DFT results

- IrO2 (iridium(IV) oxide) in P42/mnm, tetragonal, Sc diffusion by exchange with a vacancy, occupying the Ir lattice site, associated with a missing Ir atom: RPBE on r²SCAN geometries (remark: not checked against measurements) solute–vacancy binding energy (positive = attractive) 0.02 eV
- monoclinic zirconium(IV) oxide, H in an interstitial position complexed with La at the Zr position, charge -1, spin 1/2, about C1 symmetry, nucleus: La with 7 O at 2.26 to 2.46 Å, part of the defect, 3.61 Å from the atom with the most spin: PBEsol on HSE06 geometries (remark: this charge is never the stable one) Voronoi spin population of the atom 0.008 electrons
- β-Si3N4(0001), surface coverage 6.0 NH2 nm⁻² and 6.0 NH nm⁻², reaction N-Zr(NEtMe)3* + NH3 → N-Zr(NH2)(NEtMe)2* + HNEtMe (co-reactant's ligand exchange; following N-H* + Zr(NEtMe)4 → N-Zr(NEtMe)3* + HNEtMe; the grafted Zr is bonded to one NH and one NH2 of the surface), 1.50 nm² supercell: RPBE//r²SCAN+rVV10 (remark: r2SCAN+rVV10 missed its lab check on barriers) transition-state energy relative to the adsorbed state 0.83 eV, relative energy of the transition state (zero = separated reactants) 0.48 eV, E_a,rev (from adsorbed products) 0.25 eV
- surface reaction Si2H6* + F* → SiH3SiH2* + HF* on an Si/Ti-terminated C54-TiSi2(131) slab in the a < b < c axis setting: harmonic transition-state theory on r²SCAN+rVV10//rev-vdW-DF2 (remark: the same calculation in rev-vdW-DF2 missed its lab check on barriers) base-10 logarithm of the per-site forward rate constant in s⁻¹ at 200 °C and unit coverages -10.3, base-10 logarithm of the per-site forward rate constant in s⁻¹ at 300 °C and unit coverages -6.3, base-10 logarithm of the per-site forward rate constant in s⁻¹ at 400 °C and unit coverages -3.5
- gas-phase reaction SnCpMe3 → SnCpMe2 + Me: a collision-limit estimate on PBE0-D3(BJ) (remark: not checked against measurements) upper-bound log10 k(p→∞) at 400 °C, with k in s⁻¹ -2.8
- reaction AlH(CH3)Cl* → AlHCl* + CH3* on Al/Cu-terminated η2-CuAl(001) (axes b < c < a): optB88-vdW//rev-vdW-DF2 (remark: this method puts whole depositions too far uphill) reaction energy relative to isolated adsorbed species, without coadsorbate interactions 0.12 eV
- RuOF4* → RuF4* + O* on Ru(0001) precovered with 11.8 F/nm², supercell area of 1.02 nm²: harmonic transition-state theory on RPBE//rev-vdW-DF2 (remark: may be too fast, as any rise to the separated fragments isn't counted; the reactant is unbound in this method, so this means little) log10 k_f(200 °C) in s⁻¹ -27.4, log10 k_f(300 °C) in s⁻¹ -20.9, log10 k_f(400 °C) in s⁻¹ -16.3
- a-SiO2 on a-InGaZnO4, added N atom (bonded to 1 O at 1.43 Å, 1 Si at 1.83 Å and 2 In at 2.12 to 2.13 Å; 1.9 Å into the amorphous InGaZnO4 from the interface) at an O vacancy with 2 N in place of 2 O beside it (charge +2; 1.1 Å into the amorphous InGaZnO4 from the interface) in a stack: HSE06 ΔSCF (remark: atoms' shifts narrowly missed their lab check; one small model of the interface; includes a wider rearrangement of the stack; an unsure alignment) N 1s peak position (binding energy, amorphous InGaZnO4 VBM at zero, calibrated to one experimental peak) 396.64 eV
- ZrF4 (amorphous), reaction Zr* + 4 F* + 3 Sn(acac)2(g) → Zr vacancy + ZrF(acac)3(g) + 3 SnF(acac)(g) at a top Zr atom (originally bonded to 6 F), 1.39 nm² supercell: rev-vdW-DF2//r²SCAN+rVV10 (remark: r2SCAN+rVV10 missed its lab check on which materials etch; one site of one small amorphous model) overall reaction energy, normalized per atom removed 1.70 eV
- Si2CN4 (silicon carbodiimide nitride) in Aea2, orthorhombic, In at the C position: r²SCAN with HSE06 band edges + a polaron self-interaction correction (remark: the host's gap may be too narrow; this method missed its lab check) acceptor level (0/−1) above E_v 1.95 eV, acceptor level (0/−1) below E_c 3.82 eV
- a-GaZnO (Ga:Zn = 5:1), Zn atom (bonded to 4 O; 2.71 Å from the defect) at an O vacancy holding two H (charge 0; as two H on metals; the missing O was bonded to 3 Ga; nearest metals Ga at 1.7 Å, Ga at 1.9 Å, Ga at 2.1 Å, Zn at 2.9 Å and Ga at 3.0 Å): r2SCAN (remark: such values missed their lab check; a learned potential made the glass) zinc-67 quadrupolar coupling C_Q -14.4 MHz, electric-field-gradient (EFG) asymmetry η 0.69
- cubic diamond (carbon), Na on a lattice site, overall spin moment 1 μB when the defect charge is -2, 0 μB when it is -3: HISS (remark: an unsure charge correction; other motions may carry the capture; such barriers missed their lab check, and real ones can be far lower) nonradiative electron capture barrier in the Marcus approximation, charge state -2 before capture 0.56 eV
- a-InZnO (In:Zn = 5:1), O atom (bonded to 3 In and 1 Zn; 2.94 Å from the defect) at an O vacancy with one H 2.3 Å away (charge -1; as H on metal; the missing O was bonded to 1 In and 2 Zn; the metals nearest to the vacant site are Zn at 1.5 Å, Zn at 1.6 Å, In at 1.8 Å, In at 3.0 Å and In at 3.7 Å): r2SCAN (remark: not checked against measurements; a learned potential made the glass; it may ionize in a larger cell; metals trap two of the electrons, and in HSE06 such forms are almost never as stable as charge +1; without the cell's charged background, about 0.2 eV higher per unit of positive charge; with the core hole its sign may differ) initial-state O 1s core-level binding energy shift relative to the O average in the defect-free film 0.09 eV, initial-state ΔBE(O 1s) vs. the same atom without the defect -0.07 eV
- Ti on Si's site near the interface of nitrided SiO2 on the polar faces of 4H-SiC, depth 3.1 Å into 4H-SiC measured from interface 1, the (0001) Si face of 4H-SiC facing nitrided SiO2: r2SCAN (remark: one site in one model) 0/-1 CTL referenced to the 4H-SiC VBM 2.52 eV
- adsorbate-free InN(10-10), neutral Sb atom on N's site, 1.61 nm² supercell: HSE06-D3(BJ)//r²SCAN+rVV10 (remark: r2SCAN+rVV10 missed its lab check; includes a rearrangement of the surface) subsurface segregation energy from layer 6 to layer 3, negative if favored -0.49 eV
- cubic Y2O3 in Ia-3, Ge on Y's site next to a vacancy of O, charge 0, spin 1/2, on the Y site with 6 O at a mean 2.28 Å, about C1 symmetry, nucleus: Y with 5 O at 2.17 to 2.31 Å, 3.71 Å from the atom with the most spin: HSE06 (remark: this charge is never the stable one; the isotropic part lacks core polarization) yttrium-89 principal hyperfine coupling closest to zero -19.5 MHz, ⁸⁹Y principal hyperfine coupling constant (intermediate in magnitude) -19.7 MHz, ⁸⁹Y hyperfine A-tensor eigenvalue of largest magnitude -27.7 MHz